When the reaction [C2H2N3]* + Ru(EtCp)2 → EtCp* + [C2H2N3]Ru(EtCp) (Ru(EtCp)2 = bis(ethylcyclopentadienyl)ruthenium) at a full inhibitor layer of 1,2,4-triazole (bound by triazole + OH* → C2H2N3* + H2O; 3.4 per nm²), less one molecule per cell, on a-SiO2 with an OH site density of 4.1 sites/nm² (in-plane cell area 1.45 nm²) is calculated with r2SCAN+rVV10 (remark: not checked against measurements; one patch of a glass that a learned potential made; the slab has a lower form), the net reaction energy with reactants and products at infinite separation is 2.63 eV.
We ran r2SCAN+rVV10 on the reaction Ru(tmm)(CO)3 → Ru(tmm)(CO)2* + CO* (Ru(tmm)(CO)3 = tricarbonyl(trimethylenemethane)ruthenium) at a full inhibitor layer of trimethoxy(propyl)silane (bound by Si(nPr)(OMe)3 → SiC6H15O3* + ½ H2; 1.9 per nm²) on bare Ru(0001) slab (in-plane cell area 1.57 nm²) (remark: not checked against measurements; the inhibitors move aside, over an unknown barrier) and found that its reaction energy to the adsorbed products, relative to the separated reactants is -2.18 eV.